formula & case & method & remark & Ge-H Wiberg bond order (bond to the leaving group) & intrinsic atomic orbital charge on the central Ge [e] & intrinsic atomic orbital charge on the leaving H [e] & Ge-O Wiberg bond order (forming bond) \\
\hline
transition state in the aqueous oxidation of the Ge-H bond of GeH(GeH3)2-H (a cluster model of germanium) by HO2⁻ & 2 further explicit waters, etchant at 1 mol/L, one-step oxidation; at this point: Ge-O forms, H-O forms, Ge-H breaks and O-O breaks & ωB97M-V/SMD//B3LYP-D4 & probably too high, as this functional overestimates saddles with a long O-O bond & 0.62 & 0.15 & 0.08 & 0.18 \\